Calculated properties

InAl₃P₄ in P4̄3m, cubic, Fe interstitial defect (Feᵢ), alloy with ordered site occupancies, growth conditions best suited to forming the defect, μ_Fe − μ_Fe(elemental) = -0.14 eV by r2SCAN with HSE06 band edges (remark: a lower state may be missing; not checked against measurements) => formation energy E_f of the defect with charge +2 for a Fermi level at the top of the valence band 0.10 eV, formation energy E_f of the defect with charge +1 for a Fermi level at the top of the valence band 0.85 eV, formation energy E_f of the defect with charge 0 for a Fermi level at the top of the valence band 2.50 eV, formation energy E_f of the defect with charge -1 for a Fermi level at the top of the valence band 5.14 eV, formation energy E_f of the defect with charge -2 for a Fermi level at the top of the valence band 8.25 eV, defect formation enthalpy with the Fermi energy at midgap 2.05 eV
InAl3As4 in P-43m, Cu on Al's site, an ordered alloy, in the growth that favours it most, with chemical potentials relative to the elements of 0 eV for Cu and -1.24 eV for Al by r2SCAN with HSE06 band edges (remark: not converged with the cell's size; not checked against measurements) => formation energy E_f of the defect with charge +1 for a Fermi level at the top of the valence band 1.44 eV
Al₈SbAs₇ in F4̄3m, cubic, Mo interstitial defect (Moᵢ), alloy with ordered site occupancies, growth conditions best suited to forming the defect, μ_Mo − μ_Mo(elemental) = -0.16 eV by r2SCAN with HSE06 band edges (remark: a lower state may be missing; not checked against measurements) => formation energy E_f of the defect with charge +2 for a Fermi level at the top of the valence band 1.74 eV, formation energy E_f of the defect with charge +1 for a Fermi level at the top of the valence band 2.04 eV, formation energy E_f of the defect with charge 0 for a Fermi level at the top of the valence band 3.00 eV, defect formation enthalpy with the Fermi energy at midgap 2.86 eV
In3AlAs4 in P-43m, Pt on Al's site, an ordered alloy, in the growth that favours it most, with chemical potentials relative to the elements of -1.24 eV for Pt and -0.94 eV for Al by r2SCAN+rVV10 with HSE06 band edges (remark: the defect may not keep this charge in a larger cell; not checked against measurements) => formation energy E_f of the defect with charge +3 for a Fermi level at the top of the valence band 2.63 eV
galena (lead sulfide) in Fm3̄m, cubic, F at the S position (FS), optimal growth conditions for doping, F at -3.89 eV and S at -1.34 eV on a chemical-potential scale where the pure elements are 0 by r2SCAN+rVV10 with HSE06 band edges (remark: not checked against measurements) => formation energy E_f of the defect with charge +1 for a Fermi level at the top of the valence band 0.10 eV, defect formation enthalpy with the Fermi energy at midgap 0.51 eV
As2Se3 in C2/m, Bi on Se's site, on the 4i site with 3 As neighbours at a mean 2.58 Å, in the growth that favours it most, with chemical potentials relative to the elements of -0.79 eV for Bi and -0.2 eV for Se by r2SCAN+rVV10 with HSE06 band edges (remark: not checked against measurements) => formation energy E_f of the defect with charge +3 for a Fermi level at the top of the valence band 0.89 eV, formation energy E_f of the defect with charge +2 for a Fermi level at the top of the valence band 1.17 eV, formation energy E_f of the defect with charge +1 for a Fermi level at the top of the valence band 1.25 eV, formation energy E_f of the defect with charge 0 for a Fermi level at the top of the valence band 1.93 eV, formation energy E_f of the defect with charge -1 for a Fermi level at the top of the valence band 2.06 eV, defect formation enthalpy with the Fermi energy at midgap 1.53 eV
C-type yttrium oxide, B interstitial defect (Bᵢ), optimal growth conditions for doping, B at -0.16 eV on a chemical-potential scale where the pure element is 0 by r2SCAN with HSE06 band edges (remark: a lower state may be missing; not checked against measurements) => formation energy E_f of the defect with charge -2 for a Fermi level at the top of the valence band 13.59 eV, formation energy E_f of the defect with charge -3 for a Fermi level at the top of the valence band 19.12 eV
tetragonal lead titanate, N at the O position (NO), 2c Wyckoff site, 2-fold coordinated by titanium at 1.97 Å on average, optimal growth conditions for incorporation, nitrogen and oxygen chemical potentials of -1.03 and -2.69 eV relative to the pure elements by r2SCAN with HSE06 band edges (remark: an unsure finite-size correction; not checked against measurements) => formation energy E_f of the defect with charge +5 for a Fermi level at the top of the valence band 1.03 eV
orthorhombic antimony trisulfide, Mg interstitial defect (Mgᵢ), optimal growth conditions for doping, Mg at -2.87 eV on a chemical-potential scale where the pure element is 0 by r2SCAN+rVV10 with HSE06 band edges (remark: a lower state may be missing; not checked against measurements) => formation energy E_f of the defect with charge +2 for a Fermi level at the top of the valence band -0.74 eV, formation energy E_f of the defect with charge +1 for a Fermi level at the top of the valence band 0.95 eV, formation energy E_f of the defect with charge 0 for a Fermi level at the top of the valence band 1.93 eV, defect formation enthalpy with the Fermi energy at midgap 1.08 eV
Mg3CdTe4 in P-43m, P on Te's site, an ordered alloy, in the growth that favours it most, with chemical potentials relative to the elements of -0.19 eV for P and -0.83 eV for Te by r2SCAN+rVV10 with HSE06 band edges (remark: not converged with the cell's size; not checked against measurements) => formation energy E_f of the defect with charge +2 for a Fermi level at the top of the valence band 1.63 eV
zinc-blende ZnS, Mg at the Zn position (MgZn), optimal growth conditions for doping, Mg at -1.39 eV and Zn at 0 eV on a chemical-potential scale where the pure elements are 0 by r2SCAN with HSE06 band edges (remark: not checked against measurements) => formation energy E_f of the defect with charge 0 for a Fermi level at the top of the valence band 0.17 eV, defect formation enthalpy with the Fermi energy at midgap 0.17 eV
GaAlSb₂ in P4̄m2, tetragonal, B at the Ga position (BGa), ordered alloy, under the most favorable growth conditions for the defect, Δμ_B = 0 eV and Δμ_Ga = -0.41 eV relative to the elemental phases by r2SCAN+rVV10 with HSE06 band edges (remark: not checked against measurements) => formation energy E_f of the defect with charge 0 for a Fermi level at the top of the valence band 1.48 eV, defect formation enthalpy with the Fermi energy at midgap 1.48 eV